DFT results

1. Rb2ScSi4O10F (I4/m, tetragonal), electrons as charge carriers: HSE06 + spin-orbit coupling maximum power factor divided by relaxation time at 300 K with a Seebeck coefficient magnitude of at least 100 μV/K 3.2 ×10¹⁰ W/(m K² s)
2. AgCuCdGeSe4 (I-4), electrons: HSE06 + spin-orbit coupling maximum power factor divided by relaxation time at 900 K with a Seebeck coefficient magnitude of at least 100 μV/K 6.2 ×10¹⁰ W/(m K² s)
3. ordered AgInTe0.5Se1.5 (C2, monoclinic), electrons as charge carriers: HSE06 + spin-orbit coupling maximum S²σ/τ at 300 K 1.2 ×10¹⁰ W/(m K² s), maximum S²σ/τ at 600 K 3.2 ×10¹⁰ W/(m K² s), maximum S²σ/τ at 900 K 5.8 ×10¹⁰ W/(m K² s)
4. Cu2ZnSnSe3S (P1, triclinic), electrons as charge carriers: HSE06 + spin-orbit coupling maximum power factor divided by relaxation time at 300 K with a Seebeck coefficient magnitude of at least 100 μV/K 1.3 ×10¹⁰ W/(m K² s), maximum power factor divided by relaxation time at 600 K with a Seebeck coefficient magnitude of at least 100 μV/K 4.0 ×10¹⁰ W/(m K² s)